Computed values

[r²SCAN+D3(BJ)] CaK2C2O6 [R-3m] (remark: doubtful: it includes the strain energy of another functional's geometry): ΔE_f = -2.2 eV/atom
[GGA-PBEsol] WTiN [P4/nmm]: C33 = 343.6 GPa, C44 = 82.59 GPa, Poisson's ratio (Hill) = 0.312, polycrystalline longitudinal elastic wave velocity v_l = 5.902 km s⁻¹, isotropic aggregate V_S = 3.083 km s⁻¹, θ_D from elastic constants = 452.1 K